At the HSE06 level, interstitial B in m-hafnium oxide (charge +2, spin 1/2, about C1 symmetry, nucleus: O with 1 B at 1.48 Å and 3 Hf at 2.20 to 2.26 Å, 1.48 Å from the atom with the most spin) (remark: this charge is never the stable one) shows a ¹⁷O principal hyperfine coupling constant (smallest in magnitude) of -10.2 MHz, an intermediate-magnitude principal value of the ¹⁷O hyperfine tensor of -10.5 MHz, a largest-magnitude principal value of the ¹⁷O hyperfine tensor of -28.6 MHz and a core-polarisation term of the isotropic ¹⁷O HFCC of 3.91 MHz. According to HSE06, interstitial H neighboring substitutional Al on the Si site in alpha-quartz silica in P3221, no. 154 (charge +1, spin 1/2, about C1 symmetry, nucleus: O with 2 Si at 1.59 to 1.63 Å, 2.62 Å from the atom with the most spin) (remark: HSE06, which gave the structure, may spread the hole too far) has a ¹⁷O principal hyperfine coupling constant (smallest in magnitude) of 3.74 MHz, an intermediate-magnitude principal value of the ¹⁷O hyperfine tensor of 4.04 MHz, a largest-magnitude principal value of the ¹⁷O hyperfine tensor of -10.5 MHz and a core-polarisation term of the isotropic ¹⁷O HFCC of 3.81 MHz.